SiHI2 on Co/Si-terminated CoSi(100) with 3.4 preadsorbed CO per nm², 1.17 nm² cell by rev-vdW-DF2 (remark: this method missed its lab check on clean surfaces) -> E_form (ref. HI(g), SiH4(g), H2(g)) -3.49 eV, shift in adsorption energy vs. the clean surface (positive if weaker) 0.36 eV
the reaction SiHCl3* → SiCl3* + H* on Si-terminated Mo3Si(110) precovered with 3.7 N(CH3)2 per nm², 1.35 nm² cell by harmonic transition-state theory on optB88-vdW//rev-vdW-DF2 (remark: the same calculation in rev-vdW-DF2 missed its lab check on clean surfaces' barriers; the layer rearranges into a higher form than its reference, and a lower one may exist; the search may have missed a lower arrangement of the layer; may be too fast, as any rise to the separated fragments isn't counted) -> log10 of the forward rate coefficient in s⁻¹ at 200 °C 6.4, log10 of the forward rate coefficient in s⁻¹ at 300 °C 7.4, log10 of the forward rate coefficient in s⁻¹ at 400 °C 8.0
GaN, Os incorporated on the Ga sublattice, charge +3, spin 1, about C3v symmetry, nucleus: Ga with 4 N at 1.91 to 2.09 Å, 3.24 Å from the atom with the most spin, mean of 3 alike by PBEsol on HSE06 geometries -> C_Q(⁶⁹Ga) 44.3 MHz, atomic spin population (Voronoi partitioning) 0.017 electrons
zb ZnO with 8.33% anion substitution by S, stress-free, Zn48O44S4 cell by r2SCAN+rVV10 (remark: not checked against measurements) -> a-axis lattice constant 4.603 angstrom
amorphous Si3N4 bearing 4.3 NH2 groups and 4.3 NH groups per square nanometer, C atom (in C7H6O; bonded to H and 2 C; one of 5 alike) of reacted benzaldehyde (inserted into a surface Si-N bond), coverage 0.86 per nm² by r2SCAN ΔSCF on r2SCAN+rVV10 geometries (remark: not checked against measurements; one small patch, and a learned potential made the glass; the surface is metastable, as it has a lower form; other products may be lower) -> core-level C 1s binding-energy shift (relative to C bonded to H and 2 C in gaseous benzaldehyde, a mean over 5 such atoms) -1.18 eV, initial-state part of the C 1s shift (relative to C bonded to H and 2 C in gaseous benzaldehyde, a mean over 5 such atoms) -0.30 eV, final-state (screening) part of the C 1s shift (relative to C bonded to H and 2 C in gaseous benzaldehyde, a mean over 5 such atoms) -0.88 eV
(2×1)-reconstructed Si0.5Ge0.5(100) surface with each dimer atom terminated by one hydrogen atom, etch step (*Ge)2(*SiH)Ge• + CHF3(g) → (*Ge)2(*SiH)GeF + CHF2(g) (the dangling bond taking F from CHF3), 1.22 nm² cell by r2SCAN+rVV10 (remark: not checked against measurements; one random arrangement of the alloy) -> adsorption energy of the pre-reaction complex (negative if exothermic) -0.21 eV, ΔE (separated reactants → separated products) 0.58 eV, reaction energy from separated reactants to adsorbed products 0.36 eV, desorption energy of the gas-phase product 0.22 eV
wurtzite AlN [P63mc], Ga on Al's site next to Y on Al's site, charge +1, spin 1/2, about C1 symmetry by HSE06 hybrid DFT -> total net spin on aluminum atoms 0.00 electrons, total net spin on gallium atoms -0.01 electrons, total net spin on nitrogen atoms 0.96 electrons, total net spin on yttrium atoms 0.05 electrons
(101)-oriented alpha-cristobalite SiO2 with 4.9 Q3 Si-OH surface sites per nm², band of the bend of OH bonded to Si (mixed with the Si-O stretch of OH bonded to Si; motion of the slab's own bonds; the lower in wavenumber of 2 such; one mode per cell) at the reacting site before the step O-SiMe3* + HfCl4 → O-HfCl3* + SiMe3Cl (earlier: SiMe3(NMe2) binds at O-H and loses NMe2 as HNMe2), 1.6 nm² cell by rev-vdW-DF2 (remark: such values missed their lab check in r2SCAN+rVV10) -> harmonic vibrational frequency 866 cm⁻¹
TS1 for aqueous H3PO4 cleavage of the Ti-N bond in TiF3-NHTi(OH)3, a cluster for the oxidised Ti nitride surface, 3 further explicit waters, etchant at 1 mol/L, a path on which the metal first binds the new group; at this point: Ti-O forms by ωB97M-V/SMD//B3LYP-D4 -> WBI(Ti–N_leaving) 0.53, IAO atomic charge at the Ti centre 1.61 e, IAO charge on the leaving N -0.91 e, Wiberg index of the developing Ti···O bond 0.08
amorphous InGaZnO_x (In/Ga/Zn molar ratio 5/1/6), O atom (bonded to 1 In and 3 Zn; 3.81 Å from the defect) at interstitial H (charge -1; as a hydroxyl; nearest metals Zn at 2.3 Å, Zn at 2.6 Å, In at 2.7 Å, In at 2.9 Å and In at 2.9 Å) by r2SCAN meta-GGA (remark: not checked against measurements; a learned potential made the glass; it may ionize in a larger cell; metals trap two of the electrons, and in HSE06 such forms are almost never as stable as charge +1; includes a lasting rearrangement of the glass; without the cell's charged background, about 0.2 eV higher per unit of positive charge; with the core hole its sign may differ) -> ΔE_B(O 1s, initial state) with respect to the pristine-film O average 0.53 eV, O 1s binding energy shift in the initial-state approximation, relative to the same atom without the defect -0.18 eV
the gas-phase ligand exchange SnCl2 + Ga(CH3)3 → Sn(CH3)Cl + Ga(CH3)2Cl by collision-limit rate theory on PBE0-D3(BJ)//ωB97X-D3(BJ) (remark: not checked against measurements; no saddle was found, and the real rate may be far lower) -> log10 of an upper limit on the rate constant (cm³ molecule⁻¹ s⁻¹) at 100 °C in the high-pressure limit -10.2, log10 of an upper limit on the rate constant (cm³ molecule⁻¹ s⁻¹) at 200 °C in the high-pressure limit -10.0, log10 of an upper limit on the rate constant (cm³ molecule⁻¹ s⁻¹) at 300 °C in the high-pressure limit -9.9, log10 of an upper limit on the rate constant (cm³ molecule⁻¹ s⁻¹) at 400 °C in the high-pressure limit -9.8
gas-phase dissociation MnCp(CO)(PH3)⁻ → Mn(CO)(PH3)⁻ + Cp by ωB97M-V//ωB97X-D3(BJ) (remark: not checked against measurements; spin-contaminated) -> dissociation energy at 0 K 3.69 eV
5L MoS2 with AbA/CaC/BcB/CbC/BcB stacking, sites lettered from the bottom, anions in capitals by optB86b-vdW (remark: not checked against measurements; this method probably binds layers somewhat too strongly) -> areal binding energy per interlayer interface 25.28 meV/Å^2
interstitial H in amorphous In-Ga-Zn oxide (In:Ga:Zn = 2:3:1), mean over sites by DD-PBE0 + transition-state theory with r2SCAN prefactors (remark: a learned potential made the glass; not checked against measurements; in r2SCAN it would probably ionise first at some sites) -> common logarithm of the jump frequency in s⁻¹ for the lowest-barrier H migration step among metal cations, charge state -1, at 100 °C 0.8
W2C [P-31m], Ir on W's site, rich limits set by the pure elements or spontaneous vacancies, ignoring other compounds by optB86b-vdW on r2SCAN geometries (remark: not checked against measurements) -> solution energy of Ir under W-rich conditions, relative to bulk Ir 1.16 eV, solution energy of Ir under C-rich conditions, relative to bulk Ir 1.08 eV
isolated Hf atom on defective free-standing ML 1T-TiS2 (one V_S, upper S sublayer) by rev-vdW-DF2 on r2SCAN+rVV10 geometries (remark: not checked against measurements; the atom pulls one of the sheet's from its place; a trap on the path costs more to leave; from below, a trap on the path costs more to leave) -> penetration barrier from above, relative to the landing site 0.75 eV, bottom-to-top penetration barrier (E_b) from the as-landed adsorbed state 0.76 eV
C [Fd-3m], substitutional Pt dopant, net spin 0 μB at charge +2 and 1 μB at charge +1 by r2SCAN meta-GGA (remark: such values missed their lab check) -> PL band width W(0 K) for hole capture by the +1 state 0.21 eV
the reaction Ir(hfac)(CO)2* → Ir(CO)2* + hfac* on Ir(111) precovered with 4.3 C2H5 per nm², 1.61 nm² cell, hfac: hexafluoroacetylacetonate by harmonic transition-state theory on rev-vdW-DF2 (remark: this method missed its lab check on clean surfaces' barriers; the barrier may be too high, as the path starts above the reactants' lowest state; any barrier to entering the layer is left out; may be too fast, as any rise to the separated fragments isn't counted) -> base-10 logarithm of the reaction probability per incident gas molecule at 300 °C, if not blocked by the layer -10.0
SiMe3Cl adsorbed on hydroxylated monoclinic ZrO2(001), with 7.5 bridging OH per nm², coverage 0.93 per nm², reacted: split into SiC3H9 (on O) and Cl (on Zr), 1 Si-Cl bond opened by ωB97M-V//r2SCAN+rVV10 (remark: not checked against measurements; other products may be lower) -> adsorption energy of the reacted state relative to the gas-phase molecule (negative if exothermic) -1.45 eV
aqueous species Mn(C2H3O2)(H2O)5²⁺, octahedral, quintet, ligand bound by 1 carboxyl O; ligand, in any protonation state: acetate by ωB97M-V/SMD//B3LYP-D4 with 12 explicit outer waters -> net intrinsic atomic orbital charge of the outer-sphere water molecules 0.74 e
near-interfacial Cu_Si defect with H incorporated in SiO2-on-Si(001), 3.6 Å into the Si from interface 1 by HSE06 hybrid DFT (remark: one site in one model; not checked against measurements) -> passivation energy relative to H2 molecules (negative if exothermic) with the Fermi level at Si midgap -0.35 eV
GaAs [F-43m], Cd on Ga's site at the Ga core of the 30° Shockley partial, Burgers vector 1/6⟨112⟩, line along ⟨110⟩, glide plane (111), core structure: glide set, with its core atoms paired along the line, one defect per 16.0 Å of line by r2SCAN meta-GGA (remark: this method missed its lab check in Si; includes the potential of a charged line, which depends on the cell) -> segregation energy to the dislocation with E_F at VBM + 0.18 eV, sign chosen so that positive means attraction 0.89 eV, segregation energy to the dislocation with E_F at VBM + 0.88 eV, sign chosen so that positive means attraction 0.22 eV
adlayer of vtms on Al/Cu-terminated θ-CuAl2(101), 1.88 nm² cell, vtms: vinyltrimethylsilane, SiC5H12 by rev-vdW-DF2 (remark: the surface itself rearranges) -> Φ at 3.2 adsorbates per nm² 4.10 eV, q_Bader per adsorbate (average, 3.2 nm⁻²) -1.05 e
4H-SiC [P6_3mc], B–S complex (B_C–S_C), 4H polytype, charge 0, spin 1/2, on the hexagonal site of C and the quasi-cubic site of C, about C1 symmetry, nucleus: C with 4 Si at 1.88 to 1.89 Å, 3.56 Å from the atom with the most spin by r2SCAN on HSE06 geometries (remark: probably depends on the cell's size; in a test radical the isotropic part was over 25% off the all-electron value) -> isotropic ¹³C hyperfine coupling constant 26.7 MHz, dipolar ¹³C hyperfine coupling constant T (A∥ = a_iso + 2T) 0.15 MHz
hydroxylated m-HfO2(-111) surface (OH coverage: 2.3 nm⁻² terminal, 2.3 nm⁻² bridging), band of the Hf-F stretch of F bonded to Hf and Mo (3 modes per cell) at the reacting site after the step O-H* + MoF6 → O-MoF5* + HF, 1.3 nm² cell by r2SCAN+rVV10 (remark: such values missed their lab check in r2SCAN+rVV10; other bonds also changed, which the equation doesn't show; the product may have lower forms; less sure, as it couples to atoms that were held) -> intensity-weighted harmonic frequency ΣI_iω_i/ΣI_i 476 cm⁻¹, ω_harm (D in place of H) 476 cm⁻¹
amorphous In-Ga-O with In:Ga = 3:1, O atom (neighbours In at 2.12 Å (which has 5 O), In at 2.22 Å (6 O), In at 2.26 Å (6 O), In at 2.26 Å (6 O); 2.33 Å from the defect) at an O vacancy (charge +2; the missing O was bonded to 2 In and 1 Ga; nearest metals Ga at 2.3 Å, In at 2.5 Å, In at 2.5 Å, Ga at 2.6 Å and In at 2.9 Å) by r2SCAN with a full core hole (remark: such values missed their lab check; a learned potential made the glass) -> oxygen K-edge absorption threshold shift ΔE relative to the same atom in the absence of the defect -0.02 eV, O K-edge XAS spectral centroid relative to that of the same atom in the absence of the defect -0.29 eV
cleavage of fluorine from surface-bound SiHF2, with SiHF and F both staying adsorbed, on Mo5Si3(110) terminated by silicon by rev-vdW-DF2 -> silicon-fluorine distance in the activated complex (bond being broken) 2.07 angstrom, imaginary frequency of the transition state (magnitude, rigid slab) 76 cm⁻¹, Bader charge on the adsorbate in the transition state (net) -0.63 e, zero-point energy correction to the forward activation energy -0.03 eV
the reactant complex of the gas-phase abstraction Ti(CH3)Cl3 + O → Ti(CH2)Cl3 + OH, triplet by ωB97X-D3(BJ) -> r_C–H (bond cleaved in the reaction) 1.09 angstrom, Mayer bond order of the C–H bond broken in the reaction 0.96, O-H bond distance (bond that forms during the reaction) 2.72 angstrom, oxygen-hydrogen bond order from Mayer analysis for the bond that the reaction forms 0.00
oxygen interstitial close to the amorphous HfO2/amorphous InGaZnO4 interface, 5.5 Å into the amorphous HfO2 from interface 2, bonded to 2 Hf + 1 O at charge +2, bonded to 3 Hf at charge -2 by TASK (remark: one site in one model; a metastable level in HSE06; the defect moves or rebonds away from this site; its depth differs with its charge; the same calculation in HSE06 missed its lab check) -> defect level (0/-1) above E_V of a-InGaZnO4 1.47 eV
protolytic elimination of HCl from MoOCl3 + N2H4 to form MoO(NH2NH)Cl2 in the gas phase by transition-state theory with Eckart tunneling on ωB97M-V//ωB97X-D3(BJ) (remark: this method missed its lab check on rates; overstated, as the saddle lies below the reactants) -> log10 of the reaction efficiency k/k_coll at 100 °C in the high-pressure limit -2.7, log10 of the reaction efficiency k/k_coll at 200 °C in the high-pressure limit -3.5, log10 of the reaction efficiency k/k_coll at 300 °C in the high-pressure limit -3.9, log10 of the reaction efficiency k/k_coll at 400 °C in the high-pressure limit -4.3
bare Re(0001) surface, C atom (in C3H9Si; bonded to 3 H and Si, and to Re of the surface) of the adsorbed product of the step SiMe3(NMe2) → SiMe3* + NMe2*, coverage 0.95 per nm² by PBEsol ΔSCF on r2SCAN+rVV10 geometries (remark: not checked against measurements; the product may have lower forms) -> core-level C 1s binding-energy shift (relative to C bonded to 3 H and Si in gaseous SiMe3(NMe2), after adding the adsorbate-free surface's work function) -0.90 eV
Si-Si back-bond oxidation of edge SiH2-Si on an H-saturated Si10 cluster mimicking a (100) silicon face, by H2O2 and HF in water, 3 further explicit waters, etchant at 1 mol/L, its parts already together, one-step oxidation by PBE0-D3(BJ)/SMD//B3LYP-D4 (remark: this method missed its lab check) -> activation free energy at 25 °C (largest rise from the reactants or any earlier minimum) 112.1 kJ mol⁻¹, per-bond log10 TST rate (rate in s⁻¹) for 1 M preassociated etchant at T = 25 °C -6.9